With DFT-r2SCAN, we obtain for Na8TbPaMo8O32 in I-4 a density of 4.13 g/cm³ and an energy above competing phases of -6 meV/atom.
With rev-vdW-DF2, we obtain for BiOS in Cmce a density of 7.72 g/cm³ and an energy above competing phases of 57 meV/atom.
Calculations on MgZn3Te4 in P-43m with r²SCAN+rVV10 yield a density of 5.15 g/cm³, an energy above competing phases of 17 meV/atom and a cohesive energy of 2.73 eV/atom.
With r²SCAN+rVV10, we obtain for Ba2CuO2Cl2 in I4/mmm a density of 5.35 g/cm³, an energy above competing phases of -3 meV/atom and a cohesive energy of 4.84 eV/atom.
When LiInS2 (Pna21) is measured, the density is 3.52 g/cm³ (single crystal, as-grown, yellowish). With DFT-r2SCAN, we obtain for LiInS2 in P3m1 a density of 3.76 g/cm³, an energy above competing phases of 54 meV/atom and a cohesive energy of 3.54 eV/atom.
With DFT-r2SCAN, we obtain for AsIO5 in Cc a density of 4.40 g/cm³, an energy above competing phases of 49 meV/atom and a cohesive energy of 3.28 eV/atom.
Calculations on RbC4N5 in P21/c with DFT-r2SCAN yield a density of 1.96 g/cm³, an energy above competing phases of 294 meV/atom and a cohesive energy of 5.37 eV/atom.
With DFT-r2SCAN, we obtain for MoN2 in P-6m2 a density of 7.26 g/cm³, an energy above competing phases of 41 meV/atom and a cohesive energy of 5.47 eV/atom.
When NiO (Fm-3m) is measured, the density is 6.67 g/cm³ (cubic, 298 K). With r²SCAN+U, we obtain for NiO in Fm-3m a density of 6.78 g/cm³ and an energy above competing phases of -93 meV/atom.
In experiments on FeAsO4 (P21/c), the density is 4.32 g/cm³ (monoclinic, single crystal, specific gravity). With r²SCAN+U, we obtain for monoclinic FeAsO4 a density of 4.30 g/cm³ and an energy above competing phases of -30 meV/atom.
With r²SCAN+U, we obtain for NaCa4Ti4TaSi5O25 in P1 a density of 3.90 g/cm³ and an energy above competing phases of 2 meV/atom.
Calculations on LaPd2In in P63/mmc with DFT-r2SCAN yield a density of 8.76 g/cm³, an energy above competing phases of -9 meV/atom, a cohesive energy of 4.48 eV/atom and a states at Fermi level of 0.49 per eV per atom.
With DFT-r2SCAN, we obtain for PbTi2SnO6 in P4mm a density of 6.43 g/cm³, an energy above competing phases of 52 meV/atom and a cohesive energy of 5.76 eV/atom.
Calculations on LaCoGeN in P4/nmm with DFT-r2SCAN yield a density of 7.44 g/cm³, an energy above competing phases of -41 meV/atom, a cohesive energy of 5.18 eV/atom and a states at Fermi level of 0.42 per eV per atom.
With r²SCAN+U, we obtain for Li9V5Si2O16 in P-1 a density of 3.84 g/cm³ and an energy above competing phases of 46 meV/atom.
With DFT-r2SCAN, we obtain for PuSb3 in C2/m a density of 9.30 g/cm³, an energy above competing phases of 104 meV/atom, a cohesive energy of 3.16 eV/atom and a states at Fermi level of 0.88 per eV per atom.
Calculations on LiPt3B in P-62m with DFT-r2SCAN yield a density of 14.54 g/cm³, an energy above competing phases of -63 meV/atom, a cohesive energy of 5.52 eV/atom and a states at Fermi level of 0.32 per eV per atom.
Calculations on Zr3Cu4Ge6 in I4/mmm with r²SCAN+rVV10 yield a density of 7.75 g/cm³, an energy above competing phases of 17 meV/atom, a cohesive energy of 5.00 eV/atom and a states at Fermi level of 0.23 per eV per atom.
With SCAN, we obtain for Ba2Ag2Te3 in C2/m a density of 6.19 g/cm³.
With r²SCAN+rVV10, we obtain for Sm2As4O9 in P-1 a density of 5.54 g/cm³ and an energy above competing phases of 13 meV/atom.
Experiment gives LaMg2 (Fd-3m) a density of 3.677 g/cm³. With r²SCAN+rVV10, we obtain for LaMg2 in P-62m a density of 3.57 g/cm³, a cohesive energy of 2.69 eV/atom and a states at Fermi level of 0.944 per eV per atom.
With r²SCAN+rVV10, we obtain for MnSn2Se4 in R-3m a density of 5.95 g/cm³, an energy above competing phases of 32 meV/atom, a cohesive energy of 3.59 eV/atom and a states at Fermi level of 0.31 per eV per atom.
Calculations on Cu2HgO4 in I41/a with DFT-r2SCAN yield a density of 8.38 g/cm³, an energy above competing phases of 0 meV/atom and a cohesive energy of 3.36 eV/atom.
With r²SCAN+rVV10, we obtain for Li2InAlTe4 in C2 a density of 4.43 g/cm³, an energy above competing phases of 3 meV/atom and a cohesive energy of 3.23 eV/atom.